| formula | symmetry | system | functional | remark | result |
|---|---|---|---|---|---|
| monoclinic HfO2 | P21/c, monoclinic | interstitial ruthenium atom (Ru_i), charge +1, spin 1/2, about Ci symmetry, nucleus: O with 4 Hf at 2.15 to 2.28 Å, 2.67 Å from the atom with the most spin, mean of 2 alike | r2SCAN on HSE06 geometries | in a test radical the isotropic part was over 25% off the all-electron value | isotropic hyperfine interaction with the oxygen-17 nucleus -47.6 MHz; ¹⁷O anisotropic hfi parameter (A∥ − a)/2 -8.70 MHz |
| α-quartz SiO2 | - | tellurium replacing oxygen (Te_O), μ_tot(q = +3) = 1 μB, μ_tot(q = +2) = 2 μB | r²SCAN | it has rearranged away from the named sites; a lower electronic state was found; an unsure charge correction; one charge would lose its carrier to a band; such values missed their lab check | effective phonon frequency ħΩ for charge state +3 in the +3/+2 configuration coordinate diagram 21 meV; reorganisation energy λ for q = +2, starting at the q = +3 equilibrium geometry 2.24 eV; Huang–Rhys factor on the q = +2 potential energy surface, starting from the q = +3 structure 140; effective phonon frequency ħΩ for charge state +2 in the +3/+2 configuration coordinate diagram 14 meV; PL FWHM (0 K, electron capture, initial charge +3) 0.65 eV |